CdCs2F4 (I4/mmm)
functional: HSE06
theoretical least direct gap: 7.02 eV

Na2PdO2 (Immm)
functional: HSE06
theoretical least direct gap: 3.80 eV

ReVBr6 (R3)
functional: r2SCAN+U+rVV10
theoretical least direct gap: 1.17 eV

GaTeF7 (P1)
functional: r2SCAN+rVV10
theoretical least direct gap: 5.38 eV

BaCoS2 (P21/m)
functional: r²SCAN
theoretical least direct gap: 0.73 eV

AgCs2I (Fm-3m)
functional: HSE06
theoretical least direct gap: 2.57 eV

SrEuZr2O6 (Imm2)
functional: r²SCAN
theoretical least direct gap: 0.22 eV

ZnThAs2 (P3m1)
functional: HSE06
theoretical least direct gap: 1.44 eV

AgBa2IO6 (Fm-3m)
functional: HSE06
theoretical least direct gap: 1.60 eV

chalcopyrite cadmium silicon arsenide (I-42d)
functional: HSE06
theoretical least direct gap: 1.44 eV
expt.: band gap = 1.55 eV (chalcopyrite, at Γ)

AlGaCdS4 (I-4)
functional: r2SCANh
theoretical least direct gap: 3.79 eV
density: 3.52 g/cm³

claudetite II (arsenic trioxide) (P21/c)
functional: HSE06
theoretical least direct gap: 4.69 eV
expt.: band gap = 4.0 eV (monoclinic)

Hg2PbCl6 (P-31m)
functional: HSE06
theoretical least direct gap: 3.33 eV

BiAg3S2Br2 (R-3m)
functional: HSE06
theoretical least direct gap: 1.70 eV

SrCa2H4Te (P4mm)
functional: HSE06
theoretical least direct gap: 2.34 eV

Re3S4Br (P-1)
functional: HSE06
theoretical least direct gap: 1.89 eV

B9P11 (Pm)
functional: HSE06
theoretical least direct gap: 2.04 eV

Sn2MgCaSr2 (P21/m)
functional: HSE06
theoretical least direct gap: 0.17 eV
density: 4.06 g/cm³

bismuth orthoborate (R-3c)
functional: HSE06
theoretical least direct gap: 4.46 eV

Pd2PtS6 (P21/c)
functional: HSE06
theoretical least direct gap: 2.01 eV

SnNaSb (R-3m)
functional: r²SCAN
theoretical least direct gap: 0.45 eV

LuNaO2 (R-3m)
functional: PBE
theoretical least direct gap: 3.59 eV

CdKP (P4/nmm)
functional: r2SCAN+rVV10
theoretical least direct gap: 1.05 eV

iron vanadate (F-43m)
functional: HSE06
theoretical least direct gap: 3.86 eV
density: 2.08 g/cm³
expt.: FeVO4 (P-1): optical gap = 2.1 eV, density = 3650 kg/m³